Computed values

Task: estimate the LDA result for polar orthorhombic (Pca21) HfO2 with Sc on 12.5% of the cation sites and compensating vacancies on 3.12% of the O sites (stress-free, one quasi-random Hf28Sc4O62 cell, single domain, axis 1 the long one and 3 along the polarization as counted from fluorite) (remark: not checked against measurements).
Answer: elastic tensor component C11 396 GPa, elastic tensor component C22 401 GPa, elastic tensor component C33 396 GPa, elastic tensor component C23 138 GPa, elastic tensor component C13 129 GPa and elastic tensor component C12 163 GPa

Q: What does transition-state theory on optB88-vdW//r2SCAN+rVV10 (no better than guessing on published processes) give for the initial uptake of Mo(C6H6)2 with no inhibitor on pristine Ru(0001) compared to a-SiO2 with a surface OH density of 4.1 per nm² (precursor supplied at 10 Pa) (remark: r2SCAN+rVV10 missed its lab check on sticking probabilities; first steps on ideal surfaces, not a film's selectivity; one patch of a glass that a learned potential made; the limits are for a further step that takes 1 s or no time; the slab has a lower form; this approach missed its lab check on selectivity; uptake on Ru(0001) may be too high; uptake on SiO2 may be too low)?
A: The lower bound on the uptake rate on Ru(0001) relative to that on SiO2 at 150 °C, as log10 is 0.0, the lower bound on the uptake rate on Ru(0001) relative to that on SiO2 at 250 °C, as log10 is 0.5, the lower bound on the uptake rate on Ru(0001) relative to that on SiO2 at 350 °C, as log10 is 1.0, the upper bound for the uptake rate on Ru(0001) relative to that on SiO2, as log10, at 150 °C is 3.4, the upper bound for the uptake rate on Ru(0001) relative to that on SiO2, as log10, at 250 °C is 6.2 and the upper bound for the uptake rate on Ru(0001) relative to that on SiO2, as log10, at 350 °C is 8.1.

Task: estimate the r2SCAN + T-matrix result for sodium in an interstitial position in Si (in the q = +1 charge state) (remark: not checked against measurements).
Answer: resonant frequency of phonon–defect scattering 8.0 THz

Q: What does RPBE//rev-vdW-DF2 give for the reaction BN* → B* + N* on Al-terminated γ-TiAl(110) (remark: not checked against measurements)?
A: The reaction energy with each species adsorbed separately is -0.03 eV.

Q: What does ωB97M-V//ωB97X-D3(BJ) give for the reaction TaHCl2⁺(g) → TaHCl(g) + Cl⁺(g) (remark: not checked against measurements; a ground state's spin is unsure)?
A: The dissociation energy D_0 is 10.45 eV.

Task: estimate the r2SCAN+rVV10//rev-vdW-DF2 result for Hacac(ads) on Ir(111) (Hacac: acetylacetone (enol)) (remark: the same calculation in rev-vdW-DF2 missed its lab check).
Answer: E_ads (negative if bound) -1.98 eV and energy of formation from CH4(g), H2O(g) and H2(g) 4.04 eV

Q: What does RPBE//rev-vdW-DF2 give for adsorbed cyclo-CH2CH2CH2CH2CH2CH2CH2CH2 on the (111) surface of copper (remark: the same calculation in rev-vdW-DF2 missed its lab check)?
A: The E_ads (negative if bound) is 0.41 eV and the energy of formation from CH4(g) and H2(g) is 7.20 eV.

Task: estimate the r2SCAN with HSE06 band edges result for a nickel substitutional on lead in tetragonal PbTiO3 (dopant-favourable growth limit, (Δμ_Ni, Δμ_Pb) = (0, -0.26) eV with respect to the elements) (remark: not checked against measurements).
Answer: formation energy in the 0 charge state with the Fermi level at the valence band maximum 0.92 eV, formation energy in the -1 charge state with the Fermi level at the valence band maximum 3.09 eV and ΔH_f (E_F = E_VBM + E_g/2) 0.92 eV

Task: estimate the ωB97M-V/C-PCM//B3LYP-D4 result for the aqueous cleavage of the Hf-O bond of Hf(OH)3-OY(OH)2(H2O) (a cluster model of doped or mixed HfO2) by water (model with 3 extra explicit waters, bond hydrolysis in pure water) (remark: this method missed its lab check; includes the metal's uptake of water; the metal may hold too few waters; forms with a further bridge, which can be much lower, were left out).
Answer: complexation free energy at 25 °C (reactant complex minus separated reactants) -148.0 kJ/mol, Gibbs energy of activation Δ‡G from separated reactants (hafnium–oxygen bond cleavage, T = 25 °C) -65.0 kJ/mol and product-complex free energy at 25 °C, referenced to the free reactants -51.4 kJ/mol

Task: estimate the optB88-vdW//rev-vdW-DF2 result for decomposition of adsorbed CH3C(CH)CH to adsorbed CH3CCH and adsorbed CH on the Mo(321) surface (remark: the same calculation in rev-vdW-DF2 missed its lab check).
Answer: activation energy from the adsorbed reactant 0.82 eV

Q: What does HSE give for a near-interfacial (V_O + NH) defect in a-SiO2/a-InGaZnO4 heterostructure model 2 (1.3 angstroms inside the InGaZnO4 (amorphous) from interface 2) (remark: one site in one model; the passivant doesn't stay bonded at the defect; includes a wider rearrangement of the stack; an unsure charge correction; this method missed its lab check)?
A: The thermodynamic charge-state transition energy (+4/+3) measured from the valence band top of amorphous InGaZnO4 is 1.35 eV.

Task: estimate the HSE06//r2SCAN+rVV10 result for the removal of one surface atom as HfF4(g) on initially clean a-HfO2 after O → 2 F exchange at 2.5 O sites per nm² (1.20 nm² surface cell) (remark: not checked against measurements; a rebuilt layer, which a real surface needn't reach; an upper bound; one patch of a glass that a learned potential made).
Answer: E_rem, lowest value among the sites found, any ligands sourced from the surface 5.30 eV